DFT results

According to r2SCAN+rVV10, triclinic C30H22N2O2S4 (P-1) has a 2p-projected electron count per N site in the occupied bands of 2.8, a normalized first moment of the occupied N 2p projected density of states about the VBM of -6.31 eV, a 3p-projected electron count per S site in the occupied bands of 4.0 and a normalized first moment of the occupied S 3p projected density of states about the VBM of -3.28 eV.

According to r2SCAN meta-GGA, tetragonal SrRh2GeP (I4mm) has a 4d-projected electron count per Rh site in the occupied bands of 8.3, a normalized first moment of the occupied Rh 4d projected density of states about EF of -3.52 eV, a 4s-projected electron count per Ge site in the occupied bands of 1.6, a normalized first moment of the occupied Ge 4s projected density of states about EF of -9.12 eV, a 4p-projected electron count per Ge site in the occupied bands of 3.0 and a normalized first moment of the occupied Ge 4p projected density of states about EF of -3.48 eV.

According to r2SCAN+rVV10, monoclinic Au3Ge2Bi2 (C2/m) has a 6s-projected electron count per Bi site in the occupied bands of 1.9, a normalized first moment of the occupied Bi 6s projected density of states about EF of -11.12 eV, a 6p-projected electron count per Bi site in the occupied bands of 3.1 and a normalized first moment of the occupied Bi 6p projected density of states about EF of -3.10 eV.

According to r2SCAN+rVV10, CsRbGeCl4 (I4mm) has a 4p-projected electron count per Ge site in the occupied bands of 1.6, a 3p-projected electron count per Cl site in the occupied bands of 5.6 and a normalized first moment of the occupied Cl 3p projected density of states about the VBM of -3.34 eV.

According to r2SCAN meta-GGA, orthorhombic BaCdV2O7 (Pnma) has a 2p-projected electron count per O site in the occupied bands of 4.9 and a normalized first moment of the occupied O 2p projected density of states about the VBM of -1.91 eV.

At the r2SCAN meta-GGA level, rhombohedral IrPt2Ag (R-3m) shows a 5d-projected electron count per Ir site in the occupied bands of 7.9, a normalized first moment of the occupied Ir 5d projected density of states about EF of -3.48 eV, a 5d-projected electron count per Pt site in the occupied bands of 9.0, a normalized first moment of the occupied Pt 5d projected density of states about EF of -3.50 eV, a 4d-projected electron count per Ag site in the occupied bands of 9.8 and a normalized first moment of the occupied Ag 4d projected density of states about EF of -4.56 eV.

According to r2SCAN meta-GGA, monoclinic Zr3NiGe3 (C2/m) has a 4p-projected electron count per Ge site in the occupied bands of 3.0 and a normalized first moment of the occupied Ge 4p projected density of states about EF of -3.56 eV.

According to r2SCAN meta-GGA, tetragonal BiSc2O2 (I4/mmm) has a 6s-projected electron count per Bi site in the occupied bands of 1.8, a normalized first moment of the occupied Bi 6s projected density of states about EF of -11.02 eV, a 6p-projected electron count per Bi site in the occupied bands of 3.8, a normalized first moment of the occupied Bi 6p projected density of states about EF of -2.47 eV, a 3d-projected electron count per Sc site in the occupied bands of 1.3 and a normalized first moment of the occupied Sc 3d projected density of states about EF of -5.04 eV.

At the r2SCAN+U+rVV10 level, triclinic CoSnF6·6H2O (P-1) shows a 3d-projected electron count per Co site in the occupied bands of 7.2, a normalized first moment of the occupied Co 3d projected density of states about the VBM of -1.96 eV, a 5s-projected electron count per Sn site in the occupied bands of 0.5, a normalized first moment of the occupied Sn 5s projected density of states about the VBM of -8.31 eV, a 5p-projected electron count per Sn site in the occupied bands of 0.7 and a normalized first moment of the occupied Sn 5p projected density of states about the VBM of -5.81 eV.

According to r2SCAN meta-GGA, Y2Ni4Al3 (Cmce) has a 4d-projected electron count per Y site in the occupied bands of 2.2, a normalized first moment of the occupied Y 4d projected density of states about EF of -2.55 eV, a 3d-projected electron count per Ni site in the occupied bands of 8.9, a normalized first moment of the occupied Ni 3d projected density of states about EF of -2.05 eV, a 3p-projected electron count per Al site in the occupied bands of 2.4 and a normalized first moment of the occupied Al 3p projected density of states about EF of -3.10 eV.

At the r2SCAN meta-GGA level, monoclinic Ag3PdSc3O8 (C2/m) shows a 2p-projected electron count per O site in the occupied bands of 5.0 and a normalized first moment of the occupied O 2p projected density of states about the VBM of -2.98 eV.

According to r2SCAN+rVV10, tetragonal Pb2InI5 (I4/mcm) has a 5p-projected electron count per I site in the occupied bands of 5.3 and a normalized first moment of the occupied I 5p projected density of states about the VBM of -1.55 eV.